Calculated properties

[AM05] GeS2 [I-42d], +2.4% biaxial strain in the (110) plane: lowest optical phonon at the zone centre (negative if imaginary) = 82.20 cm⁻¹
[GAM] MgSc₂Se₄ [I-42m, no. 121]: lowest optical phonon at the zone centre (negative if imaginary) = 66.73 cm⁻¹, mean electronic relative permittivity = 5.178, long-wavelength refractive index (mean over directions) = 2.276, birefringence (extraordinary less ordinary index) = -0.163
[MACE-MPA-0 (machine-learned potential)] Y₂Au₂Sn [Immm, no. 71], with the lattice vectors of Y₂Pt₂Sn: lowest optical phonon at the zone centre (negative if imaginary) = 45.45 cm⁻¹
[PET-MAD-S 1.6+D3(BJ) (machine-learned potential)] Sb₂S₂Se [R-3m, no. 166], (0001)-plane biaxial strain: -2.25%, cell clamped out of plane: lowest optical phonon at the zone centre (negative if imaginary) = 59.67 cm⁻¹
[LDA] kesterite Ag₂ZnSnTe₄: lowest optical phonon at the zone centre (negative if imaginary) = 32.12 cm⁻¹
[PBEsol] Li₄SrAs₂ [R-3m, no. 166]: lowest optical phonon at the zone centre (negative if imaginary) = 89.24 cm⁻¹, mean electronic relative permittivity = 8.590, long-wavelength refractive index (mean over directions) = 2.931
[HSE06] SnB2TiS6 [R-3], +1% biaxial strain in the (0001) plane: lowest optical phonon at the zone centre (negative if imaginary) = 18.07 cm⁻¹
[Stillinger-Weber (force field)] ordered Cd₀.₅Zn₀.₅S₀.₅Se₀.₅ [P3m1, no. 156], (0001) in-plane biaxial strain of -0.8%: lowest optical phonon at the zone centre (negative if imaginary) = 39.97 cm⁻¹